Calculated properties

formula; space group; case; functional; result
Si2GeSn; P3m1; +3% uniaxial strain along [11-20]; LDA; "a-axis lattice constant 4.032 angstrom; c 13.28 angstrom; calculated density 4.309 g/cm3; mean nearest-neighbor separation 2.427 angstrom; minimum first-shell distance around Ge 2.372 angstrom; distance from germanium to the furthest atom in its first coordination sphere 2.632 angstrom"
TmEu2Sn5; Cmcm; -; PBE+U; "a-axis lattice constant 10.38 angstrom; b-axis lattice constant 8.340 angstrom; c 10.48 angstrom"